Computed values

Q: What does HSE06 give for Ga2Al4IrCe in P4/mmm, No. 123?
A: The density of states N(E) averaged over approximately EF ± 0.2 eV is 0.356 states/eV per atom.

Q: What does rSCAN give for Hf3Ge2 in P4/mbm, No. 127?
A: The density of states N(E) averaged over approximately EF ± 0.2 eV is 0.622 states/eV per atom.

Q: What does r2SCAN-L give for Ru5NiMoTi in Pmm2, No. 25?
A: The density of states N(E) averaged over approximately EF ± 0.2 eV is 0.899 states/eV per atom.

Q: What does PBEsol give for Ti5Al in P-62m?
A: The density of states N(E) averaged over approximately EF ± 0.2 eV is 0.870 states/eV per atom.

Q: What does PBEsol give for NiCo2Ta in I-4m2, No. 119 (strained +4.5% in shear between [100] and [001])?
A: The density of states N(E) averaged over approximately EF ± 0.2 eV is 0.829 states/eV per atom, the Fermi-surface average of vF is 2.275 10⁵ m/s, the spin polarisation of the electronic states near the Fermi level is -46.01 %, the maximum site-projected spin moment is 0.897 μB, the energy difference ΔE with respect to the unstrained lattice is 11.13 meV per atom and the shearing stress is 6.690 GPa.

Task: estimate the HSEsol result for Al2Cu4NiTi in Pmmm, No. 47.
Answer: density of states N(E) averaged over approximately EF ± 0.2 eV 0.401 states/eV per atom

Q: What does r²SCAN give for bismuth in P6_3/mmc, No. 194?
A: The density of states N(E) averaged over approximately EF ± 0.2 eV is 0.578 states/eV per atom and the Fermi-surface average of vF is 13.13 10⁵ m/s.

Task: estimate the PBEsol result for IrMg2Ca in Cmcm, No. 63 (-1% (001) biaxial strain).
Answer: density of states N(E) averaged over approximately EF ± 0.2 eV 0.405 states/eV per atom, energy difference ΔE with respect to the unstrained lattice 1.365 meV per atom and mean in-plane normal stress in the tension-positive convention -0.992 GPa

Task: estimate the LDA result for ZnNi4Sc in F-43m, No. 216.
Answer: density of states N(E) averaged over approximately EF ± 0.2 eV 0.617 states/eV per atom

Q: What does r²SCAN give for Mo3V3Si2 in R32, No. 155 (strained +3.6% in shear between [1-100] and [0001])?
A: The density of states N(E) averaged over approximately EF ± 0.2 eV is 0.389 states/eV per atom, the energy difference ΔE with respect to the unstrained lattice is 7.955 meV per atom and the shearing stress is 5.236 GPa.

Q: What does r²SCAN give for AlInScAg in Pmmm, No. 47?
A: The density of states N(E) averaged over approximately EF ± 0.2 eV is 0.489 states/eV per atom and the Fermi-surface average of vF is 6.561 10⁵ m/s.

Q: What does PBEsol give for AlAu2Zr in P6_3/mmc, No. 194 (-0.8% (0001) biaxial strain)?
A: The density of states N(E) averaged over approximately EF ± 0.2 eV is 0.515 states/eV per atom, the energy difference ΔE with respect to the unstrained lattice is 1.965 meV per atom and the mean in-plane normal stress in the tension-positive convention is -2.172 GPa.

Q: What does PBEsol give for CuPt5Co4 in P4/mmm, No. 123 (+2% (001) biaxial strain)?
A: The density of states N(E) averaged over approximately EF ± 0.2 eV is 1.100 states/eV per atom, the spin polarisation of the electronic states near the Fermi level is -62.99 %, the maximum site-projected spin moment is 1.918 μB, the μ_orb of the most magnetic element is 0.083 μB, the energy difference ΔE with respect to the unstrained lattice is 10.18 meV per atom and the mean in-plane normal stress in the tension-positive convention is 5.859 GPa.

Q: What does LDA give for Sn3S2Te4 in P3m1, No. 156?
A: The density of states N(E) averaged over approximately EF ± 0.2 eV is 0.358 states/eV per atom.

Q: What does LDA give for Mg2NiAl in P63/mmc (+1.5% uniaxial strain along [1-100], other dimensions held)?
A: The density of states N(E) averaged over approximately EF ± 0.2 eV is 0.357 states/eV per atom.

Task: estimate the PBEsol result for Sn2Au2Ce in I4/mmm, No. 139 (remark: doubtful).
Answer: density of states N(E) averaged over approximately EF ± 0.2 eV 2.082 states/eV per atom and maximum site-projected spin moment 0.916 μB